Simulation summary

MgCoO2 (Pmn21, orthorhombic) by r²SCAN (remark: not the ground state) => magnetization M 0.8 μB per atom
Hf2TiVO8 (C222, orthorhombic) by PBEsol => magnetization M 0.1 μB per atom
dhcp Co, (0001)-oriented surface, 6.0 Å thick layer by LDA => magnetization M 1.6 μB per atom
Fe2CoNi (P4/mmm, tetragonal), (110)-oriented surface, 8.2 Å thick layer by PBE => magnetization M 2.0 μB per atom
AlVTe4 (P2/m, monoclinic), two-dimensional structure, 1 layer thick by LDA (remark: doubtful) => magnetization M 0.2 μB per atom
VNbO4 (Cmmm, orthorhombic) by PBEsol => magnetization M 0.3 μB per atom
MnGa, (110) surface slab, roughly 9 Å in thickness, a {100} face of the cubic parent, outermost gallium substituted with platinum by revPBE => magnetization M 1.5 μB per atom
Mn8Ru4Si3Ge (P-43m) by rev-vdW-DF2 (remark: doubtful) => magnetization M 0.5 μB per atom
CeAsS (P4/nmm, tetragonal), (100)-oriented surface, 3.9 Å thick layer by PBE => magnetization M 0.2 μB per atom
MnCrGe2 (Fm-3m, cubic) by PBE => magnetization M 0.7 μB per atom
IrCo (R-3m, rhombohedral) by LDA (remark: doubtful) => magnetization M 0.5 μB per atom
CrB (Cmcm), (001) surface, 8.7 Å film by PBEsol => magnetization M 0.2 μB per atom
Cu2Sb-type MnAlGe, (100)-oriented surface, 7.7 Å thick layer by PBEsol => magnetization M 0.8 μB per atom
CdMnTe2 (R3m), (11-20) surface, 9.2 Å film by vdW-DF2 (remark: not the ground state) => magnetization M 1.2 μB per atom
Fe3CoPdNi (Cm, monoclinic), (010)-oriented surface, 7.2 Å thick layer by PBEsol => magnetization M 1.8 μB per atom
TiCo (P4/mmm, tetragonal) by PBEsol => magnetization M 0.3 μB per atom